[LAK on r2SCAN geometries] amorphous InGaZnO4 (cooled at 270 K/ps), O atom (bonded to 2 Ga and 2 Zn; 3.60 Å from the defect) at interstitial H (charge -1; as a hydroxyl; nearest metals Zn at 2.5 Å, In at 2.5 Å, In at 2.7 Å, Zn at 2.7 Å and Zn at 2.8 Å) (remark: such values missed their lab check; a learned potential made the glass; the structure isn't a minimum in HSE06; it may ionize in a larger cell; metals trap two of the electrons, and in HSE06 such forms are almost never as stable as charge +1; includes a lasting rearrangement of the glass): C_Q (e²qQ/h) of ¹⁷O = 2.39 MHz
[RPBE//r2SCAN+rVV10] α-cristobalite SiO2(101) with 4.9 single silanols per nm², etch step (*O)SiF3 + HBr(g) → *OH + SiBrF3(g) (HBr breaking the last Si-O back bond; once the site has reacted with 2 HF), 1.63 nm² cell (remark: not checked against measurements): ΔE (separated reactants → separated products) = 0.03 eV, energy of the adsorbed products relative to the separated reactants = 0.20 eV, desorption energy of the gas-phase product = -0.17 eV